## ThCN in C2/m, No. 12, free holes
HSE06+SOC results
Seebeck coefficient at 900 K and a carrier concentration of 1e+18 cm⁻³: 716 uV/K
Seebeck coefficient at 900 K and a carrier concentration of 1e+19 cm⁻³: 517 uV/K
Seebeck coefficient at 900 K and a carrier concentration of 1e+20 cm⁻³: 319 uV/K
Seebeck coefficient at 900 K and a carrier concentration of 1e+21 cm⁻³: 125 uV/K

## Bi3AsS3 in P21/m, electrons
HSE06+SOC results
Seebeck coefficient at 900 K and a carrier concentration of 1e+18 cm⁻³: 6 uV/K
Seebeck coefficient at 900 K and a carrier concentration of 1e+19 cm⁻³: -25 uV/K
Seebeck coefficient at 900 K and a carrier concentration of 1e+20 cm⁻³: -135 uV/K

## Ba2MgB6O12 in R-3, No. 148, conduction electrons
r2SCAN+SOC results
Seebeck coefficient at 900 K and a carrier concentration of 1e+18 cm⁻³: -583 uV/K
Seebeck coefficient at 900 K and a carrier concentration of 1e+19 cm⁻³: -387 uV/K
Seebeck coefficient at 900 K and a carrier concentration of 1e+20 cm⁻³: -206 uV/K
Seebeck coefficient at 900 K and a carrier concentration of 1e+21 cm⁻³: -100 uV/K

## HfTiO4 in I41md, holes
r2SCAN+SOC results
Seebeck coefficient at 900 K and a carrier concentration of 1e+18 cm⁻³: 731 uV/K
Seebeck coefficient at 900 K and a carrier concentration of 1e+19 cm⁻³: 533 uV/K
Seebeck coefficient at 900 K and a carrier concentration of 1e+20 cm⁻³: 336 uV/K
Seebeck coefficient at 900 K and a carrier concentration of 1e+21 cm⁻³: 158 uV/K